HSE06 predicts that ordered PbSnSe0.5STe0.5 [Pmmm] (remark: doubtful: the cell and its end members may not have kept one structure) has a mixing energy relative to Pb2Sn2Se3Te and Pb2Sn2S3Te in the Pmmm structure of 11.51 meV/atom.